DFT results

rev-vdW-DF2 predicts that RuO3* → RuO2* + O* on Ru(0001) already carrying 3.9 × 10¹⁴ C adatoms/cm² (surface cell area 1.02 nm²) (remark: this method missed its lab check on clean surfaces' barriers; the layer rearranges into a higher form than its reference, and a lower one may exist; an adsorbed state may be short-lived; the search may have missed a lower arrangement of the layer) has an activation barrier from the adsorbed reactant of 0.11 eV. r2SCAN+rVV10//rev-vdW-DF2 gives the reaction Mo(N(CH3)2)(NH)* → Mo(N(CH3)2)N* + H* on Mo/N-terminated β-Mo2N(001) (remark: the same calculation in rev-vdW-DF2 missed its lab check) an activation barrier from the adsorbed reactant of 1.29 eV.